Calculated properties

Q: What does r2SCAN meta-GGA give for the CoTa₃B₃(113) surface (space group Cmcm)?
A: The surface energy γ is 3.47 J m⁻².

Q: What does r²SCAN+rVV10 give for the vanadia(101̄) surface (space group C2/m) (remark: perhaps lowered by a distortion)?
A: The surface energy γ is 0.18 J m⁻².

Task: estimate the r2SCAN meta-GGA result for the (20-23) surface of WRe3C2 (space group P3m1).
Answer: surface energy γ 3.77 J m⁻²

Task: estimate the r2SCAN meta-GGA result for the (01-12) surface of CoAuO2 (space group R-3m) (no spin).
Answer: surface energy γ 1.24 J m⁻²

Task: estimate the r2SCAN meta-GGA result for the V₂CN₄(021) surface (space group Cmc2₁).
Answer: surface energy γ 0.73 J m⁻²

Task: estimate the r²SCAN+rVV10 result for the ZnCuAgGeTe₄(211) surface (space group I4̄).
Answer: surface energy γ 0.47 J m⁻²

Task: estimate the r2SCAN meta-GGA result for the ZnBeP₂(012) surface (space group Pca2₁) (remark: may be polar).
Answer: surface energy γ 0.82 J m⁻²

Task: estimate the DFT (PBEsol) result for the MnVLu₂C₃(001) surface (space group Cm).
Answer: surface energy γ 2.05 J m⁻²

Task: estimate the r2SCAN meta-GGA result for the ScYO₂(0001) surface (space group R3̄m).
Answer: surface energy γ 1.27 J m⁻²

Q: What does r2SCAN meta-GGA give for the (510) surface of Ni2Pd3 (space group I4/mmm)?
A: The surface energy γ is 1.53 J m⁻².

Q: What does r2SCAN meta-GGA give for the Al₂Ru₃Cr(101̄2) surface (space group P3̄m1)?
A: The surface energy γ is 2.45 J m⁻².

Task: estimate the r²SCAN+rVV10 result for the (102) surface of Ag2HgGeTe4 (space group I-42m).
Answer: surface energy γ 0.37 J m⁻²

Task: estimate the r²SCAN+rVV10 result for the CdSrFr₂At₆(111̄) surface (space group P2₁/c).
Answer: surface energy γ 0.21 J m⁻²

Task: estimate the r2SCAN meta-GGA result for the chlorine(V) fluoride(221) surface (space group Cmc2₁).
Answer: surface energy γ 0.03 J m⁻²

Task: estimate the r2SCAN meta-GGA result for the Fe₄MnTi(331) surface (space group F4̄3m).
Answer: surface energy γ 2.47 J m⁻²

Task: estimate the r²SCAN+rVV10 result for the (150) surface of Ca3Bi2O (space group Cmcm).
Answer: surface energy γ 0.63 J m⁻²